With HSE06 (relaxed in HSE06), we obtain for F_i in a-In-Ga-Zn-O (In:Ga:Zn = 1:2:1) (at a site where it rests at charge -1 as a fluoride ion, with F bonded to Ga at 2.18 Å, In at 2.19 Å, Zn at 2.49 Å, Fermi level at the conduction band minimum, against ½F2) (remark: a learned potential made the glass; not checked against measurements; one site in one model) an energy of formation for charge state -1 of -3.07 eV.
Calculations on oxygen interstitial close to the amorphous SiO$_{2}$/amorphous InGaZnO$_{4}$ interface (1.7 Å into the amorphous InGaZnO4 from interface 2, bonded to 1 O at charge +2, bonded to 1 Ga + 1 In + 1 Zn at charge -2, Fermi level at the VBM of amorphous InGaZnO4, against O2 molecules) with r2SCAN meta-GGA (remark: one site in one model; not checked against measurements) yield a formation energy for a defect charge of +1 of 0.64 eV and a formation energy for a defect charge of 0 of 0.87 eV.
Calculations on AlCp adsorbed on Al-terminated RuAl(100) with r2SCAN+rVV10//rev-vdW-DF2 (remark: the same calculation in rev-vdW-DF2 missed its lab check) yield a formation energy (against AlCp(g)) of -0.99 eV and a formation energy, ΔE$_{form}$, using solid Al, CH$_{4}$ gas and H$_{2}$ gas as references of 6.76 eV.
With optB88-vdW//rev-vdW-DF2, we obtain for CH$_{3}$CO on Zn/Ir(111) at an Zn precoverage of 15.5 atoms/nm² (slab area 1.03 × 10⁻¹⁴ cm² per cell) (remark: the same calculation in rev-vdW-DF2 missed its lab check on clean surfaces) a formation energy E$_{f}$ with respect to gaseous CH$_{4}$, H$_{2}$O and H$_{2}$ of 2.68 eV and a shift in adsorption energy vs. the clean surface (positive if weaker) of 1.45 eV.
With HISS, we obtain for hydrogen interstitial close to the amorphous HfO$_{2}$/amorphous In$_{3}$GaZn$_{2}$O$_{8}$ interface (in a-HfO$_{2}$ 1.7 Å from interface 1, bound to 1 O at charge +1, to 1 In + 1 Zn at charge -1, Fermi energy at the a-In$_{3}$GaZn$_{2}$O$_{8}$ valence-band edge, against the isolated H$_{2}$ molecule) (remark: one site in one model; its depth differs with its charge; not checked against measurements) a formation energy for a defect charge of -1 of 3.52 eV.
With r2SCAN meta-GGA, we obtain for O$_{2}$ as a molecular interstitial in an amorphous oxide with cation composition In:Ga = 2:1 (next to a void, where at charge 0 it settles as triplet-state O$_{2}$, both O atoms lacking metal bonds, Fermi level at the bottom of the conduction band, O$_{2}$ gas as the reference state) (remark: a learned potential made the glass; not checked against measurements, and a related check on crystals missed; without dispersion; one site in one model; in a larger cell the conduction band may take its electrons) an energy of formation for charge state -2 of 0.74 eV.
With HSE06 hybrid DFT, we obtain for self-trapped holes (a peroxide at charge +2) in amorphous In-Ga-Zn oxide (In:Ga:Zn = 1:4:1) (on atoms within a few Å of an O site at the top of the valence band, originally bonded to Ga at 1.84 Å, Zn at 2.04 Å, Ga at 2.18 Å, In at 2.27 Å, Fermi level at the conduction band minimum, against the perfect film) (remark: a learned potential made the glass; not checked against measurements, and a related check on crystals missed; a single hole may be bound too weakly; one site in one model; includes a lasting rearrangement of the glass) an energy of formation for charge state +1 of 1.96 eV.
Calculations on BO(ads) on Al$_{3}$Sc(111) with Al/Sc termination with optB88-vdW//rev-vdW-DF2 (remark: the same calculation in rev-vdW-DF2 missed its lab check) yield a formation energy E$_{f}$ with respect to gaseous BH$_{3}$, H$_{2}$O and H$_{2}$ of -1.71 eV.
Calculations on SiHCl2 adsorbed on Si-terminated C54-TiSi2(111) precovered with 8.8 Br per nm² (1.36 nm² cell) with r2SCAN+rVV10//rev-vdW-DF2 (remark: the same calculation in rev-vdW-DF2 missed its lab check on clean surfaces; the surface itself rearranges; the layer rearranges into a higher form than its reference, and a lower one may exist; an adsorbed state may be short-lived; the layer has a lower arrangement that the search missed; the search may have missed a lower arrangement of the layer; may include a further rebuilding of the surface; the layer is metastable) yield a formation energy E$_{f}$ with respect to gaseous HCl, SiH$_{4}$ and H$_{2}$ of -1.07 eV and a shift in adsorption energy vs. the clean surface (positive if weaker) of 1.22 eV.
Calculations on Al(CH3)Cl adsorbed on Rh(211) with rev-vdW-DF2 (remark: this method missed its lab check; some starts fell apart, so it may be short-lived) yield an E$_{f}$ (vs. Al(s), CH$_{4}$(g), HCl(g), H$_{2}$(g)) of -3.10 eV.
With r2SCAN+rVV10//rev-vdW-DF2, we obtain for Al(CH3CH(CH2)CH3)3Cl adsorbed on Al-terminated Al3Ta(110) (remark: the same calculation in rev-vdW-DF2 missed its lab check) an E$_{f}$ (vs. Al(s), CH$_{4}$(g), HCl(g), H$_{2}$(g)) of 5.72 eV.
Calculations on interstitial N$_{2}$ in a-InGaZnO$_{4}$ (cooling rate 270 K/ps) (next to a void, where at charge 0 it settles as molecular N$_{2}$, both N atoms lacking metal bonds, Fermi level at the bottom of the conduction band, N$_{2}$ gas as the reference state) with DD-PBE0 (remark: a learned potential made the glass; not checked against measurements; without dispersion; one site in one model) yield an energy of formation for charge state 0 of 1.10 eV.
With HISS, we obtain for interstitial H near the interface of SiO$_{2}$ on the polar faces of 4H-SiC (1.1 Å into the amorphous SiO2 from interface 2, the C face, (000-1), of 4H-SiC against SiO2, bonded to 1 O at charge +1, bonded to 1 O at charge -1, Fermi level at the VBM of 4H-SiC, against H2 molecules) (remark: one site in one model; probably a metastable form; the H stays a proton, with its electrons on the stack's own atoms; its depth differs with its charge; not checked against measurements) a formation energy for a defect charge of -1 of 0.93 eV.
Calculations on Al(CH$_{3}$CH(CH$_{2}$)CH$_{3}$)2 on the Al/Ni-terminated NiAl(110) surface with optB88-vdW//rev-vdW-DF2 (remark: the same calculation in rev-vdW-DF2 missed its lab check) yield a formation energy, ΔE$_{form}$, using solid Al, CH$_{4}$ gas and H$_{2}$ gas as references of 3.44 eV.
Calculations on the Cl dopant at the O site of amorphous In-Zn-O with cation ratio In:Zn = 1:3 (O site originally coordinated by three Zn (1.95, 1.98, 2.01 Å) and one In (2.22 Å), E$_{F}$ at the CBM, referenced to ½Cl$_{2}$ and ½O$_{2}$) with r2SCAN meta-GGA (remark: a learned potential made the glass; not checked against measurements; one site in one model; in a larger cell the conduction band may take its electrons) yield an energy of formation for charge state -1 of 5.02 eV.
With optB88-vdW//rev-vdW-DF2, we obtain for CH$_{3}$N(CH$_{2}$)CHCHN(CH$_{2}$)CH$_{2}$ adsorption on Ni-terminated δ-Ni$_{2}$Si(100), axes ordered b < a < c (remark: the same calculation in rev-vdW-DF2 missed its lab check) a formation energy E$_{f}$ with respect to gaseous CH$_{4}$, NH$_{3}$ and H$_{2}$ of 5.91 eV.